DFT results

B3LYP-D4/C-PCM with no outer waters run on [Y(SO4)(OH)(H2O)6] (solvent: water), dodecahedral, singlet, ligand bound by 1 sulfuryl O; ligand, in any protonation state: sulfate finished: d(O–H) of the most positively charged hydrogen = 0.970 angstrom, zero-point energy (ZPE) = 458.0 kJ/mol, ligancy of Y = 8
B3LYP-D4/C-PCM with no outer waters run on [WOF2(OH)2]⁻ in aqueous solution, distorted trigonal bipyramidal, doublet finished: d(O–H) of the most positively charged hydrogen = 0.971 angstrom, zero-point energy (ZPE) = 87.0 kJ/mol, ligancy of W = 5
B3LYP-D4/C-PCM with no outer waters run on [AsO2(C3H2O4)(OH)]2- (solvent: water), tetrahedral, singlet, ligand bound by 1 carboxyl O; ligand, in any protonation state: malonate finished: d(O–H) of the most positively charged hydrogen = 1.025 angstrom, zero-point energy (ZPE) = 193.9 kJ/mol, ligancy of As = 4
B3LYP-D4/C-PCM with no outer waters run on [Ba(C2H3O2)(OH)(H2O)4] (solvent: water), roughly capped trigonal prismatic, singlet, ligand bound by 2 carboxyl O; ligand, in any protonation state: acetate finished: d(O–H) of the most positively charged hydrogen = 0.970 angstrom, zero-point energy (ZPE) = 403.2 kJ/mol, ligancy of Ba = 7
B3LYP-D4/C-PCM with no outer waters run on [Co(C6H5N3)2(H2O)4]²⁺(aq), octahedral, quartet, ligand bound by 2 ring N, protonated at ring N ×2; ligand, in any protonation state: benzotriazole finished: d(O–H) of the most positively charged hydrogen = 0.971 angstrom, zero-point energy (ZPE) = 826.2 kJ/mol, ligancy of Co = 6
B3LYP-D4/C-PCM with no outer waters run on [Hf(C4H4O5)(H2O)5]²⁺(aq), dodecahedral, singlet, ligand bound by 1 alcohol O and 2 carboxyl O, protonated at carboxyl O; ligand, in any protonation state: L-malate finished: d(O–H) of the most positively charged hydrogen = 0.971 angstrom, zero-point energy (ZPE) = 560.3 kJ/mol, ligancy of Hf = 8
B3LYP-D4/C-PCM with no outer waters run on [Sr(C6H5O2)(H2O)7]+ in water, square antiprismatic, singlet, ligand bound by 1 phenolic O, protonated at phenolic O; ligand, in any protonation state: catecholate finished: d(O–H) of the most positively charged hydrogen = 0.970 angstrom, zero-point energy (ZPE) = 691.0 kJ/mol, ligancy of Sr = 8
B3LYP-D4/C-PCM with no outer waters run on [ReO2(C6H6O7)(OH)(H2O)] (solvent: water), distorted octahedral, singlet, ligand bound by 1 alcohol O and 1 carboxyl O, protonated at carboxyl O ×2; ligand, in any protonation state: citrate finished: d(O–H) of the most positively charged hydrogen = 0.977 angstrom, zero-point energy (ZPE) = 465.5 kJ/mol, ligancy of Re = 6